DFT results

According to BEEF-vdW, a (100)-oriented CaNiAsN surface (space group P4/nmm, #129) (3.7-Å-thick slab) has an electron work function of 3.51 eV.

According to r²SCAN+rVV10, ruthenium-site cobalt (CoRu) in RuTlF6 (space group R-3, #148) (1 in every 4 substituted) (remark: doubtful: the run may have ended in a false, metastable or unconverged electronic or spin state) has a calculated gap between the highest occupied and lowest unoccupied levels of 0.000 eV.

At the r2SCAN level, rhodium-site gold (AuRh) (site 1 of 3) in IrRh5Pt4 (space group P4/mmm, #123) (20% Au-doped) shows a lattice parameter a of 2.744 Å, a cell parameter along the c axis of 19.68 Å, an avg. dopant–NN distance (12 neighbors) of 2.857 Å and a lattice volume change on a per-atom basis of 2.693 %.

At the PBEsol level, a (10-10)-oriented Fe2Co2PtNi surface (space group P-3m1, #164) (3.5-Å-thick slab) shows an electron work function of 4.29 eV.

At the PBEsol level, a (001)-oriented MgAgF4 surface (space group P21/c, #14) (8.1-Å-thick slab) shows an electronic density of states near the Fermi level (within about 0.2 eV) of 0.703 states/eV per atom.

At the r2SCAN level, a (11-20)-oriented Mn2ZnO6 surface (space group P-31m, #162) (9.6-Å-thick slab) shows an E_vac − E_CBM of 6.92 eV.

At the PBEsol level, a neutral niobium vacancy (Vac_Nb) in Nb2V3Al (space group R-3m, #166) (24-atom supercell) shows an electronic density of states near the Fermi level (within about 0.4 eV) of 1.088 states/eV per atom.

At the optB88-vdW level, sulfur-site phosphorus (PS) (site 6 of 6) in NbSnS3Se (space group P3m1, #156) (1 in every 18 substituted) shows an electronic density of states near the Fermi level (within about 0.4 eV) of 0.351 states/eV per atom.

At the PBEsol level, H substituting for O in tetragonal LaVO4 (space group I41/amd) (3.12% H) shows a calculated gap between the highest occupied and lowest unoccupied levels of 0.000 eV.

At the PBEsol level, a (11-20)-oriented Ga2AlB2As5 surface (space group R3m, #160) (5.6-Å-thick slab) (remark: doubtful: the cell isn't fully relaxed) shows an E_surf of 0.64 J/m2.

At the r²SCAN+D3(BJ) level, selenium-site arsenic (AsSe) (site 6 of 6) in Hf4SSe6Te (space group P3m1, #156) (1 in every 24 substituted) shows a lattice parameter a of 3.753 Å, a cell parameter along the c axis of 24.84 Å, an avg. dopant–NN distance (3 neighbors) of 2.650 Å and a lattice volume change on a per-atom basis of -0.973 %.

According to HSE06, NbRh (space group Pmma, #51) has an electronic density of states near the Fermi level (within about 0.4 eV) of 0.694 states/eV per atom.

At the BEEF-vdW level, a (11-20)-oriented InAl2B2As5 surface (space group R3m, #160) (7.6-Å-thick slab) shows a valence band maximum below the vacuum level of 5.33 eV.

According to PBEsol, P substituting for C in Ti2C (space group R-3m) (1 in 12) (remark: doubtful: it relaxed to a cell whose proportions differ from the given one's by over 8%) has a substitution energy E_sub of 0.56 eV.

According to r2SCAN, a neutral indium vacancy (VIn) in ScCoCuIn (space group F-43m, #216) (32-atom simulation cell, with respect to the elemental phases) (remark: doubtful) has a formation enthalpy of 3.51 eV.

According to PBEsol, aluminum-site silicon (SiAl) (12-fold site) in G-phase Ti6Ni7Al16 (1 in every 16 substituted) has an electronic density of states near the Fermi level (within about 0.4 eV) of 0.422 states/eV per atom.

According to PET-MAD-S 1.6 (machine-learned potential), Te substituting for S in Pd3Sn2S2 (space group I213) (1 in 8) has a substitution energy E_sub of 0.56 eV.

According to PBEsol, the (100) surface of SrMg2InGe (space group I4mm) (6.8 Å film) has an electronic density of states near the Fermi level (within about 0.2 eV) of 0.452 states/eV per atom.

According to r²SCAN+SOC, calcium-site strontium (SrCa) (next to 4 Ca and 12 Pt) in Ca3LaPt8 (space group Cm, #8) (1 in every 9 substituted) (remark: doubtful: it includes the strain energy of another functional's geometry) has a substitution energy E_sub of 0.31 eV.

At the PBEsol level, MgCdZn2Se3S (space group Cm, #8) shows an average volume per atom of 23.9 Å3/atom.

At the rVV10 level, Ti2Nb2MoNi (space group P4mm, #99) (remark: doubtful: it includes the strain energy of another functional's geometry) shows an excess enthalpy over a mechanical mixture of P4/mmm Ti4MoNi and P4/mmm Nb4MoNi of -17.28 meV atom⁻¹.

At the vdW-DF3-opt1 level, Rh5Pt3 (space group P4/mmm, #123) (remark: doubtful: it includes the strain energy of another functional's geometry) shows an E_form of -0.01 eV/atom.

At the rSCAN level, Al substituting for Si in InSiS3 (space group P-31m) (1 in 6) shows a calculated maximum gap around the Fermi energy of 0.510 eV and a calculated gap between the highest occupied and lowest unoccupied levels of 0.510 eV.

According to HSE06, a (11-20)-oriented PbSe surface (space group P63/mmc, #194) (4.2-Å-thick slab) has a calculated minimum vertical band gap of 2.146 eV. Experiment gives bulk PbSe (rocksalt, Fm-3m) a smallest direct gap of 0.29 eV (300 K).